First-principles data

At the PBEsol on HSE06 geometries level, the fluorine-nitrogen pair (FC–NC) in 4H-SiC (P6$_{3}$mc, hexagonal) (4H polytype, charge -1, spin 1/2, on the hexagonal site of C and the quasi-cubic site of C, about C1 symmetry, nucleus: C with 4 Si at 1.85 to 1.88 Å, 1.88 Å from the atom with the most spin) shows an isotropic ¹³C hyperfine coupling a of 30.4 MHz, an axial ¹³C hyperfine coupling b (A∥ = a + 2b) of 3.58 MHz and a net spin on the atom (in its Voronoi cell) of 0.042 electrons.